formula, case, functional, remark, result
F-43m GaSb containing 2.7×10²⁰ cm⁻³ of Zn_Ga defects (1.56% of Ga sites), "neutral dopant superlattice, r2SCAN+rVV10 cell parameters of the undoped host", DFT-r2SCAN, -, average linear lattice expansion if the cell were free to relax -0.031 %; linear lattice strain per unit dopant concentration -1.14 Å^3
2H-phase MoS2 (P63/mmc) with 2% Ti-for-Mo substitution (dopant concentration 3.7×10²⁰ cm⁻³), "neutral impurities arranged periodically in the bulk layered host, at the pure host's r2SCAN+rVV10 lattice constants", r2SCAN+rVV10, not checked against measurements, average linear lattice expansion if the cell were free to relax -0.077 %; relative c-axis expansion expected on cell optimization -0.649 %; relative change in lattice parameter perpendicular to c at zero stress 0.210 %; linear lattice strain per unit dopant concentration -2.08 Å^3; theoretical energy gap change attributable purely to doping-induced lattice strain -0.039 eV
F-43m InP containing 6.1×10²⁰ cm⁻³ of Sb_P defects (3.12% of P sites), "neutral dopant superlattice, r2SCAN+rVV10 cell parameters of the undoped host", DFT-r2SCAN, not checked against measurements, average linear lattice expansion if the cell were free to relax 0.329 %; linear lattice strain per unit dopant concentration 5.37 Å^3; theoretical energy gap change attributable purely to doping-induced lattice strain -0.058 eV
2H-phase MoTe2 (P63/mmc) with 12.5% substitution of V for Mo (dopant density 1.6×10²¹ cm⁻³), "neutral impurities arranged periodically in the bulk layered host, at the pure host's r2SCAN+rVV10 lattice constants", r2SCAN+rVV10, "not checked against measurements; rough, as the carriers share unlike valleys", average linear lattice expansion if the cell were free to relax -0.062 %; relative c-axis expansion expected on cell optimization -0.643 %; relative change in lattice parameter perpendicular to c at zero stress 0.229 %; linear lattice strain per unit dopant concentration -0.38 Å^3; theoretical energy gap change attributable purely to doping-induced lattice strain -0.040 eV
CdTe (F-43m) with As on 6.25% of the Te sites (9.0×10²⁰ cm⁻³), "periodic array of neutral dopants, at the undoped r2SCAN+rVV10 lattice", DFT-r2SCAN, not checked against measurements, average linear lattice expansion if the cell were free to relax -0.493 %; linear lattice strain per unit dopant concentration -5.45 Å^3; theoretical energy gap change attributable purely to doping-induced lattice strain 0.048 eV
cubic SrTiO3 (Pm-3m) doped with Cl on 2.08% of the O sites (1.0×10²¹ cm⁻³), "periodically doped with neutral impurities, r2SCAN cell parameters from before doping", DFT-r2SCAN, not checked against measurements; forms that distort the whole host were lower, average linear lattice expansion if the cell were free to relax 0.542 %; linear lattice strain per unit dopant concentration 5.17 Å^3; theoretical energy gap change attributable purely to doping-induced lattice strain -0.036 eV